silver zirconium phosphate in R3̄c
functional: r²SCAN
incompressibility: 118 GPa

ScHf₂CuAu₂Zn₃ in Amm2
functional: r²SCAN
formation energy: -0.45 eV/atom

ScNiBN in P4/nmm
functional: r²SCAN
unscreened plasma frequency: 4.56 eV
√⟨v_F²⟩: 4.70 ×10⁵ m/s
bulk resistivity × electron mean free path: 11.7 ×10⁻¹⁶ Ω m²
lowest plasma frequency ωp: 4.32 eV
maximum plasma frequency: 5.01 eV
resistivity–mean free path product along the best axis: 11.1 ×10⁻¹⁶ Ω m²

Ba₂Sc₂Bi₂P (barium scandium bismuth phosphide) in I4/mmm
functional: r2SCAN+rVV10
volume: 31.9 Å3/atom